Simulation summary

HISS predicts that P on Si's site with added H near the interface of pseudomorphic Si0.5Ge0.5 on Si(001) (3.4 Å into the Si from interface 1) (remark: one site in one model; the passivant doesn't stay bonded at the defect; its depth differs with its charge; not checked against measurements) has a reaction energy ΔE of passivation by atom exchange with H2 molecules, for a Fermi level in the middle of the Si0.5Ge0.5 band gap (ΔE < 0 if exothermic) of 1.11 eV. HISS gives N on O's site with added H near the interface of amorphous SiO2 on amorphous InGaZnO4 (6.3 Å into the amorphous InGaZnO4 from interface 2) (remark: one site in one model; includes a wider rearrangement of the stack; an unsure charge correction; its depth differs with its charge; the passivant doesn't stay bonded at the defect; not checked against measurements) an E_reaction (passivation, H2 reservoir) at E_F = E_midgap of amorphous InGaZnO4, negative for exothermic of -2.19 eV. r²SCAN gives a •N≡Si2Al dangling bond with an added H, near the interface of Si3N4 on polar-face Al0.25Ga0.75N (1.1 Å into the amorphous Si3N4 from interface 1, the metal face, (0001), of Al0.25Ga0.75N against Si3N4) (remark: one site in one model; a lower structure may be missing; not checked against measurements) a reaction energy ΔE of passivation by atom exchange with H2 molecules, for a Fermi level in the middle of the Al0.25Ga0.75N band gap (ΔE < 0 if exothermic) of -1.27 eV. HSE gives an indium dangling bond with two As neighbours and one O neighbour plus an added H atom, near an Al2O3/InAs(001) (In-terminated) interface (0.5 Å into the InAs from interface 2, the lower cation-terminated (001) face of InAs against Al2O3) (remark: one site in one model; a nearby site is lower; a lower state of another sort isn't counted; a lower structure may be missing; not checked against measurements) a reaction energy ΔE of passivation by atom exchange with H2 molecules, for a Fermi level in the middle of the InAs band gap (ΔE < 0 if exothermic) of 0.75 eV. r²SCAN gives a V_Si–H complex near the interface of Si4O5N2 on Si(001) (1.0 Å into the Si from interface 1) (remark: one site in one model; the passivant doesn't stay bonded at the defect; the defect moves or rebonds away from this site; not checked against measurements) a ΔE_pass (molecular H2 reference, E_F at Si midgap, negative if exothermic) of -0.97 eV. HSE gives C on N's site with added H near the interface of Si3N4 on the polar faces of GaN (6.0 Å into the GaN from interface 2, the N face, (000-1), of GaN against Si3N4) (remark: one site in one model; not checked against measurements) a reaction energy ΔE of passivation by atom exchange with H2 molecules, for a Fermi level in the middle of the GaN band gap (ΔE < 0 if exothermic) of -0.26 eV. r²SCAN gives a Si vacancy with added 2 H near the interface of nitrided SiO2 on 4H-SiC(11-20) (2.2 Å into the 4H-SiC from interface 1) (remark: one site in one model; the defect moves or rebonds away from this site; includes a wider rearrangement of the stack; not checked against measurements) a reaction energy of defect passivation against molecular H2, with the Fermi level half the band gap above the 4H-SiC valence band edge (positive if endothermic, negative if exothermic) of -3.38 eV. HSE gives near-interface N_O plus H in an a-Al2O3/a-InGaZnO4 stack (2.7 Å into the amorphous InGaZnO4 from interface 2) (remark: one site in one model; the defect moves or rebonds away from this site; an unsure charge correction; the passivant doesn't stay bonded at the defect; a nearby site is lower; a lower state of another sort isn't counted; includes a wider rearrangement of the stack; not checked against measurements) an E_reaction (passivation, H2 reservoir) at E_F = E_midgap of amorphous InGaZnO4, negative for exothermic of -1.35 eV.